Simulation summary

demicheleite-(Br) (BiSBr) was studied in HSE06, where its ion-clamped dielectric constant equals 7.26, its real part of the refractive index equals 2.69, its refractive index anisotropy (Δn) equals 0.480, its reflectance in the transparent region below the gap equals 0.210 and its optical polarizability equals 13.2 Å³ per formula unit.
Within r2SCAN, MgSiF6 (R-3) is found to have an ion-clamped dielectric constant of 1.89, an ε_ion of 2.47, a real part of the refractive index of 1.37, a refractive index anisotropy (Δn) of 0.001, a reflectance in the transparent region below the gap of 0.025 and an optical polarizability of 4.90 Å³ per formula unit.
Within HSE06, YMgO(BO3) (Pnma) is found to have an ion-clamped dielectric constant of 2.98, a real part of the refractive index of 1.73, a refractive index anisotropy (Δn) of 0.028, a reflectance in the transparent region below the gap of 0.071 and an optical polarizability of 7.62 Å³ per formula unit.
Rb2AgI3 (Pnma) was studied in HSE06, where its ion-clamped dielectric constant equals 3.29, its real part of the refractive index equals 1.81, its refractive index anisotropy (Δn) equals 0.033, its reflectance in the transparent region below the gap equals 0.084 and its optical polarizability equals 25.3 Å³ per formula unit.
Within HSE06, TiFeIrGa (F-43m) is found to have an ion-clamped dielectric constant of 24.7, a real part of the refractive index of 4.97, a refractive index anisotropy (Δn) of 0.000, a reflectance in the transparent region below the gap of 0.442 and an optical polarizability of 11.3 Å³ per formula unit.
RhTeCl (C2/m) was studied in HSE06, where its ion-clamped dielectric constant equals 8.60, its real part of the refractive index equals 2.93, its refractive index anisotropy (Δn) equals 0.762, its reflectance in the transparent region below the gap equals 0.241 and its optical polarizability equals 11.9 Å³ per formula unit.
La4As2O3S6 (Iba2) was studied in r2SCAN, where its ion-clamped dielectric constant equals 5.32, its ε_ion equals 8.05, its real part of the refractive index equals 2.31, its refractive index anisotropy (Δn) equals 0.108, its reflectance in the transparent region below the gap equals 0.156 and its optical polarizability equals 48.3 Å³ per formula unit.
Within HSE06, SrAgSbSe3 (P21/m) is found to have an ion-clamped dielectric constant of 9.55, a real part of the refractive index of 3.09, a refractive index anisotropy (Δn) of 0.518, a reflectance in the transparent region below the gap of 0.261 and an optical polarizability of 27.7 Å³ per formula unit.
Within r²SCAN and r²SCAN+rVV10, Cd4BeTe5 (I-4) is found to have an ion-clamped dielectric constant of 7.47, an ε_ion of 2.90, a real part of the refractive index of 2.73, a refractive index anisotropy (Δn) of 0.014, a reflectance in the transparent region below the gap of 0.215 and an optical polarizability of 51.6 Å³ per formula unit.
Sr2Ag(BO3)2 (C2/m) was studied in HSE06, where its ion-clamped dielectric constant equals 4.08, its real part of the refractive index equals 2.02, its refractive index anisotropy (Δn) equals 0.630, its reflectance in the transparent region below the gap equals 0.114 and its optical polarizability equals 16.8 Å³ per formula unit.
Within HSE06, In5P3S3 (Pmm2) is found to have an ion-clamped dielectric constant of 6.85, a real part of the refractive index of 2.62, a refractive index anisotropy (Δn) of 0.050, a reflectance in the transparent region below the gap of 0.200 and an optical polarizability of 45.5 Å³ per formula unit.
Within HSE06, VN (I41md) is found to have an ion-clamped dielectric constant of 31.0, a real part of the refractive index of 5.56, a refractive index anisotropy (Δn) of 0.200, a reflectance in the transparent region below the gap of 0.483 and an optical polarizability of 3.68 Å³ per formula unit.
FeH10C8O12 (P-1) was studied in r²SCAN+U+rVV10 and HSE06 (remark: has imaginary modes), where its ion-clamped dielectric constant equals 2.95, its real part of the refractive index equals 1.72, its refractive index anisotropy (Δn) equals 0.446, its reflectance in the transparent region below the gap equals 0.070, its optical polarizability equals 26.3 Å³ per formula unit and its maximum polar-mode LO frequency ωLO equals 3496 cm-1.
KN2SO2F5 (P21/m) was studied in r²SCAN and r²SCAN+rVV10 (remark: has imaginary modes), where its ion-clamped dielectric constant equals 2.22, its real part of the refractive index equals 1.49, its refractive index anisotropy (Δn) equals 0.162, its reflectance in the transparent region below the gap equals 0.039, its optical polarizability equals 9.58 Å³ per formula unit and its maximum polar-mode LO frequency ωLO equals 1466 cm-1.
Within r²SCAN and r²SCAN+rVV10, BaSrHfS4 (I4mm) (remark: has imaginary modes) is found to have an ion-clamped dielectric constant of 6.18, a real part of the refractive index of 2.49, a refractive index anisotropy (Δn) of 0.117, a reflectance in the transparent region below the gap of 0.182, an optical polarizability of 27.9 Å³ per formula unit and a maximum polar-mode LO frequency ωLO of 443 cm-1.
Within HSE06, BeZnSn2As4 (I-42m) is found to have an ion-clamped dielectric constant of 11.7, a real part of the refractive index of 3.42, a refractive index anisotropy (Δn) of 0.025, a reflectance in the transparent region below the gap of 0.300 and an optical polarizability of 35.4 Å³ per formula unit.
AgPN2 (I-42d) was studied in HSE06, where its ion-clamped dielectric constant equals 5.21, its real part of the refractive index equals 2.28, its refractive index anisotropy (Δn) equals 0.048, its reflectance in the transparent region below the gap equals 0.153 and its optical polarizability equals 6.15 Å³ per formula unit.
Within r2SCAN, LiH2PO3 (Pna21) is found to have an ion-clamped dielectric constant of 2.33, an ε_ion of 2.36, a real part of the refractive index of 1.53, a refractive index anisotropy (Δn) of 0.020, a reflectance in the transparent region below the gap of 0.044 and an optical polarizability of 5.27 Å³ per formula unit. In the lab, LiH2PO3 (phase not stated) shows a refractive index of 1.535 (single crystal, at 644 nm, least principal value).
Within r²SCAN and r²SCAN+rVV10, Hf2TiS6 (C2/m) is found to have an ion-clamped dielectric constant of 9.45, an ε_ion of 86.4, a real part of the refractive index of 3.07, a refractive index anisotropy (Δn) of 1.030, a reflectance in the transparent region below the gap of 0.259 and an optical polarizability of 33.9 Å³ per formula unit.
Within r²SCAN+U and HSE06, MnTaWO6 (P42nm) is found to have an ion-clamped dielectric constant of 5.38, an ε_ion of 32.7, a real part of the refractive index of 2.32, a refractive index anisotropy (Δn) of 0.021, a reflectance in the transparent region below the gap of 0.158 and an optical polarizability of 14.9 Å³ per formula unit.
Within r²SCAN and r²SCAN+rVV10, RbYbBr3 (Pnma) is found to have an ion-clamped dielectric constant of 3.30, an ε_ion of 3.56, a real part of the refractive index of 1.82, a refractive index anisotropy (Δn) of 0.016, a reflectance in the transparent region below the gap of 0.084 and an optical polarizability of 17.6 Å³ per formula unit.
Ba4BiSbO (I4mm) was studied in HSE06, where its ion-clamped dielectric constant equals 8.07, its real part of the refractive index equals 2.84, its refractive index anisotropy (Δn) equals 0.086, its reflectance in the transparent region below the gap equals 0.230 and its optical polarizability equals 43.0 Å³ per formula unit.
Within HSE06, MgP2O6 (C2/c) is found to have an ion-clamped dielectric constant of 2.43, a real part of the refractive index of 1.56, a refractive index anisotropy (Δn) of 0.035, a reflectance in the transparent region below the gap of 0.048 and an optical polarizability of 8.15 Å³ per formula unit. In the lab, MgP2O6 (amorphous) shows a refractive index of 1.4974 (at 546.1 nm).
Within r2SCAN, K2W2O7 (P21/c) is found to have an ion-clamped dielectric constant of 3.80, an ε_ion of 13.0, a real part of the refractive index of 1.95, a refractive index anisotropy (Δn) of 0.261, a reflectance in the transparent region below the gap of 0.104 and an optical polarizability of 18.5 Å³ per formula unit.
Within r2SCAN, InGaTeO6 (P-31c) is found to have an ion-clamped dielectric constant of 3.98, an ε_ion of 7.36, a real part of the refractive index of 2.00, a refractive index anisotropy (Δn) of 0.085, a reflectance in the transparent region below the gap of 0.111 and an optical polarizability of 12.2 Å³ per formula unit.
Within HSE06, La2CuFeO6 (P21/c) is found to have an ion-clamped dielectric constant of 8.17, a real part of the refractive index of 2.86, a refractive index anisotropy (Δn) of 0.065, a reflectance in the transparent region below the gap of 0.232 and an optical polarizability of 19.9 Å³ per formula unit.
Within HSE06, Sr2Cu(BO3)2 (P21/c) is found to have an ion-clamped dielectric constant of 3.05, a real part of the refractive index of 1.75, a refractive index anisotropy (Δn) of 0.085, a reflectance in the transparent region below the gap of 0.074 and an optical polarizability of 13.1 Å³ per formula unit.
Within r²SCAN and r²SCAN+rVV10, InSbSe (Cm) is found to have an ion-clamped dielectric constant of 7.70, an ε_ion of 1.95, a real part of the refractive index of 2.77, a refractive index anisotropy (Δn) of 0.372, a reflectance in the transparent region below the gap of 0.221 and an optical polarizability of 16.6 Å³ per formula unit.
Within HSE06, Ba4TeSe2S (Imma) is found to have an ion-clamped dielectric constant of 4.76, a real part of the refractive index of 2.18, a refractive index anisotropy (Δn) of 0.005, a reflectance in the transparent region below the gap of 0.138 and an optical polarizability of 39.3 Å³ per formula unit.
Within r²SCAN+U and HSE06, SrCrF6 (C2/m) (remark: has imaginary modes) is found to have an ion-clamped dielectric constant of 2.54, a real part of the refractive index of 1.60, a refractive index anisotropy (Δn) of 0.062, a reflectance in the transparent region below the gap of 0.053, an optical polarizability of 8.12 Å³ per formula unit and a maximum polar-mode LO frequency ωLO of 723 cm-1.
V2O5 (Fdd2) was studied in HSE06, where its ion-clamped dielectric constant equals 2.92, its real part of the refractive index equals 1.71, its refractive index anisotropy (Δn) equals 0.253, its reflectance in the transparent region below the gap equals 0.069 and its optical polarizability equals 13.1 Å³ per formula unit. Experimentally, V2O5 (Pmmn) has an electronic permittivity of 4 and a refractive index of 2.42.
Y2ScN3 (P-3m1) was studied in HSE06, where its ion-clamped dielectric constant equals 8.23, its real part of the refractive index equals 2.87, its refractive index anisotropy (Δn) equals 0.011, its reflectance in the transparent region below the gap equals 0.233 and its optical polarizability equals 13.7 Å³ per formula unit.